Calculated properties

PtSeTe (space group C2/m), (010) surface, 8.0 Å film
functional: r²SCAN
remark: doubtful: it includes the strain energy of another functional's geometry
surface energy: 0.85 J/m²

Zr2AuB2 (space group Cmmm), (110) slab, thickness t = 12.2 Å
functional: optB88-vdW
remark: doubtful: it includes the strain energy of another functional's geometry
surface energy: 2.60 J/m²

Ca4AlSn3 (space group I4/mcm), (101) slab, thickness t = 8.0 Å
functional: PBEsol
surface energy: 0.88 J/m²

La3Ag2Zn (space group P4/mmm), (110) surface, 7.9 Å film
functional: r²SCAN
surface energy: 0.87 J/m²

CoPt5 (space group Cmmm), (010) slab, thickness t = 17.4 Å
functional: r²SCAN
surface energy: 1.91 J/m²

Tl3SeF (space group P2_1/m), (010) slab, thickness t = 8.4 Å
functional: HSE06
remark: doubtful: it includes the strain energy of another functional's geometry
surface energy: 0.07 J/m²

MoRu2Al (space group P4/mmm), (110) slab, thickness t = 6.3 Å
functional: PBEsol
surface energy: 2.74 J/m²

CaLaPTe (space group R3m), (11-20) slab, thickness t = 6.5 Å
functional: LDA
remark: doubtful: it includes the strain energy of another functional's geometry
surface energy: 1.10 J/m²